Calculated properties

Calculations on interstitial carbon at the asymmetric 48.9° Σ51 boundary (1 -4 0)/(-10 -2 7) in body-centred cubic molybdenum (site ranked 2 of 123 by stability with a machine-learned interatomic potential (1 = most stable), 0.81 solute atoms/nm²) with PBEsol + Landauer transport (remark: the same calculation in r2SCAN missed its lab check on pure metals' clean boundaries) yield an added area-specific resistance vs. the undoped boundary of -0.035 fΩ m², an area-specific resistance of 0.947 fΩ m², a mean electron reflection probability for incidence from the (1 -4 0) grain of 55.4 %, a mean electron reflection probability for incidence from the (-10 -2 7) grain of 53.1 % and a conductance per area from the Landauer formula of 0.5730 ×10¹⁵ S/m².